DFT results

According to LDA, Al$_{2}$PSb (R3m, no. 160) has a lowest optical phonon at the zone centre (negative if imaginary) of 70.85 cm⁻¹.

At the MACE-MPA-0+D3(BJ) (machine-learned potential) level, B3P2As (I-4m2) (-0.5% uniaxial strain along [100]) shows a lowest optical phonon at the zone centre (negative if imaginary) of 192.2 cm⁻¹.

At the PET-OMat-S (machine-learned potential) level, SrNi$_{2}$GaSi (I4mm, no. 107) shows a lowest optical phonon at the zone centre (negative if imaginary) of 70.98 cm⁻¹.

According to SevenNet-0 (machine-learned potential), Ti$_{2}$N$_{2}$O (Cmc2$_{1}$, no. 36) has a lowest optical phonon at the zone centre (negative if imaginary) of 121.5 cm⁻¹.

According to PBE, SiGeO4 (Cmmm) has a lowest optical phonon at the zone centre (negative if imaginary) of 184.9 cm⁻¹ and a mean electronic relative permittivity of 3.941.

At the Tersoff (force field) level, SiGe (P3m1, no. 156) (1 GPa) shows a lowest optical phonon at the zone centre (negative if imaginary) of 78.84 cm⁻¹.

According to PET-OMat-S (machine-learned potential), Pd$_{5}$RuGe$_{3}$ (Amm2, no. 38) has a lowest optical phonon at the zone centre (negative if imaginary) of 33.79 cm⁻¹.

According to PBE, InGaB$_{2}$N$_{4}$ (P3m1, no. 156) has a lowest optical phonon at the zone centre (negative if imaginary) of 83.09 cm⁻¹.